Calculated properties

According to r²SCAN, oxygen vacancy in amorphous mixed Ga–Zn oxide, metal ratio Ga:Zn = 2:1 (S7 (168-atom structural model)) (remark: a learned potential made the glass; not checked against measurements; the RPA puts such levels lower in energy; corrected for the glass's own relaxation) has an Ec − E(+2/0), lowest-energy site for each charge state of -0.19 eV. At the r²SCAN level, Co at the coincidence interface of Cu(111) with Si-terminated 3C-SiC(111) (one solute atom per 0.72 nm², matched at 13:9 surface cells, rotated by 13.9°, SiC strained by -1.4% and -1.4%) (remark: not checked against measurements; an idealized interface, with no sites tried inside the SiC; the conductor would break within itself first; includes a transfer of charge that parted faces wouldn't have) shows a solute segregation energy to the free SiC fracture surface relative to a substitutional site in bulk Cu (negative if bound) of -0.02 eV. At the LDA level, perovskite-phase BaTiO3 with Ca occupying 2 of the Ba sites in 8 formula units (single-domain crystal at 0 K modeled by one zero-stress SQS, strain held fixed, space group P4mm, pseudocubic lattice constants a ≤ b ≤ c) (remark: the same calculation in r2SCAN+rVV10 missed its lab check; the perovskite cell's tilts and polarity may come from its cation order; the cell is polar, so this may be a frozen ferroelectric's response) shows an orientationally averaged static dielectric constant of 230, an a-axis static dielectric constant of 329, a zero-frequency dielectric constant for E ∥ b of 329 and a static permittivity εc of 33.4. According to r²SCAN, a Ga atom (bonded to 4 O; 3.01 Å from the defect) at an O vacancy holding two H (charge +2; as one H on metal and a hydroxyl; the missing O was bonded to 2 In, 1 Ga and 1 Zn; nearest metals Ga at 1.8 Å, In at 2.2 Å, Zn at 2.5 Å, In at 2.5 Å and In at 3.6 Å) in amorphous In-Ga-Zn-O (In:Ga:Zn = 2:3:1) (remark: such values missed their lab check; a learned potential made the glass; the sign means little, as η is near 1) has a C_Q(⁷¹Ga) of 10.8 MHz and an EFG tensor asymmetry of 0.98. According to PBEsol, the band of the Mo-Cl stretch of Cl bonded to Mo (mixed with the skeletal bend at Hf bonded to seven O; 2 modes per cell) at the reacting site after the step O-H* + MoO2Cl2 → O-MoO2Cl* + HCl on (-111) facet of monoclinic HfO2 hydroxylated to 2.3 terminal and 2.3 bridging OH sites per nm² (cell area 1.3 nm²) (remark: the product may have lower forms) has an average interatomic distance in the bonds that stretch of 2.262 Å. According to r2SCAN+rVV10, TaCl5/H/Si0.5Ge0.5(100)-(2×1) with 1 ML H, i.e. one H per surface dimer atom (0.82 intact molecules per nm²) (remark: one random arrangement of the alloy) has a net QTAIM charge of the adsorbate of -0.16 e and an adsorption-induced vacuum level shift of 0.45 eV. According to rev-vdW-DF2 with spin-orbit coupling, a 5-layer stack of BN in Ab Bc Ca Ab Bc stacking (stacking notation starts at the bottom, capitals mark anions) (remark: not checked against measurements) has an atom-averaged electrostatic potential of layer 2 minus that of layer 1 (counting from the bottom) of 163.0 mV, an atom-averaged electrostatic potential of layer 3 minus that of layer 2 (counting from the bottom) of 143.0 mV, an atom-averaged electrostatic potential of layer 4 minus that of layer 3 (counting from the bottom) of 140.2 mV and an atom-averaged electrostatic potential of layer 5 minus that of layer 4 (counting from the bottom) of 108.0 mV. According to ωB97M-V/SMD//B3LYP-D4, the second transition state in the aqueous cleavage of the In-N bond of [In(OH)3-NH2]⁻ (a cluster model of InN in an alkali) by H2O2 (keeping its O-O bond) (3 further explicit waters, etchant at 1 mol/L, a path on which the metal first binds the new group; at this point: In-N breaks) has a Wiberg bond index (WBI) for the In-N bond to the departing group of 0.12, an IAO charge on the central In atom of 1.54 e and a q_IAO(leaving N) of -0.83 e. At the ωB97M-V/SMD//B3LYP-D4 level, the aqueous cleavage of the Si-H bond of SiH(SiH3)2-H (a cluster model of silicon) by F⁻ with NH4⁺ (associative mechanism, 3 additional explicit waters, preformed etchant complex at 1 mol/L) (remark: this method missed its lab check) shows an E_elec(RC) rel. to isolated reactants of -22.5 kJ mol⁻¹, an electronic energy of the first saddle point (Si–F bond formation) measured from the separated reactants of 6.6 kJ mol⁻¹, an electronic energy ΔE of the addition intermediate referenced to the free reactants of -2.1 kJ mol⁻¹, a ΔE‡_elec (separated reactants → TS2, Si–H bond rupture with H transfer) of 59.8 kJ mol⁻¹ and an electronic energy ΔE of the product complex referenced to the free reactants of -49.1 kJ mol⁻¹. At the harmonic transition-state theory on RPBE//rev-vdW-DF2 level, C2H4_ads → CH2CH_ads + H_ads on silicon-terminated Mo3Si(110) shows a log10 of the forward rate constant in s⁻¹ at 200 °C of 5.4, a log10 of the forward rate constant in s⁻¹ at 300 °C of 6.7, a log10 of the forward rate constant in s⁻¹ at 400 °C of 7.5, a log10(k_rev/s⁻¹) at 300 °C, per site at unit coverages of 8.8 and a base-10 logarithm of the reactive sticking coefficient at 300 °C of -9.1. According to PBEsol ΔSCF on r2SCAN+rVV10 geometries, a Mo atom (in Cl2MoO2; bonded to 2 Cl and 2 O, and to 3 Al of the surface) of reacted MoO2Cl2 (split into ClMo (on Al), 2 × O (on Al) and Cl (on Al)) on clean Al(111) surface (at a coverage of 0.91/nm²) (remark: its lab check passed, but had no case like this; its calibration, in a metal, may not carry over; other products may be lower; less sure for a transition metal in a compound) has a Mo 3d5/2 BE (vs. EF, one-point calibration to experiment) of 227.55 eV. At the transition-state theory on optB88-vdW//r2SCAN+rVV10 level, MoCl5 adsorbed on a full inhibitor layer of phenylphosphonic acid (bound by PhPO3H2 + OH* → PC6H6O3* + H2O; 3.4 per nm²) on amorphous SiO2 with 4.1×10¹⁴ OH/cm² (cell footprint 1.45 nm², gas pressure set to 10 Pa) (remark: not checked against measurements; one patch of a glass that a learned potential made; the slab has a lower form; with estimated vibrations) shows a log10 θeq of the intact molecule at 400 °C, neglecting reactions of -7.5. According to r2SCAN-D4//ωB97X-D3(BJ), the gas-phase DEA channel Mg(OH)2 + e⁻ → Mg(OH) + OH⁻ (remark: not checked against measurements) has a thermodynamic threshold energy at 0 K of 2.85 eV. At the PBEsol + non-self-consistent spin-orbit coupling on rescaled r2SCAN geometries level, a freestanding 0.27-nm-thick (110)-oriented thin film of Rh in #225 (conduction along [1-10] at 300 K, 2 atomic planes thick) (remark: not checked against measurements) shows a width-normalised Sharvin conductance GSh/W of 6.96 G₀/nm, a Sharvin conductance per unit area of 2.02 ×10¹⁵ S/m², a conductance per unit cross section relative to bulk in the ballistic limit of 0.884 and a σ/σ_bulk (same constant τ) of 0.808. According to r2SCAN+rVV10, W(CO)6 adsorbed on the hydroxylated monoclinic ZrO2 (-111) surface (4.5 bridging OH/nm²) (0.75 intact molecules per nm²) has a shortest bond from adsorbate O to surface Zr of 2.61 Å and a largest change in tungsten-carbon bond length on adsorption of -0.025 Å. According to r²SCAN, F occupying the oxygen site in amorphous 1:3:2 In-Ga-Zn oxide (host O site with Ga/In/In/Zn neighbours originally at 1.85/2.06/2.12/2.47 Å, EF at CB minimum, w.r.t. ½F2 and ½O2) (remark: a learned potential made the glass; not checked against measurements; one site in one model; the ion has left its site, so it's more like an interstitial near a neutral vacancy) has a ΔEf (charge -1) of 0.84 eV.